r²SCAN gives a Ga atom (neighbours O at 1.83, 1.84 and 1.92 Å; H at 1.62 Å; nearest metal In at 3.08 Å; 1.62 Å from the defect) at an O vacancy holding two H (charge +2; as one H on metal and a hydroxyl; the missing O was bonded to 2 In and 1 Ga; nearest metals Ga at 1.8 Å, In at 2.1 Å, In at 3.0 Å, Ga at 3.7 Å and Ga at 3.7 Å) in am-InGaZnO4 (remark: such values missed their lab check; a learned potential made the glass; the sign means little, as η is near 1) a quadrupole coupling C_Q of ⁷¹Ga of -16.4 MHz and a field-gradient asymmetry η of 0.95.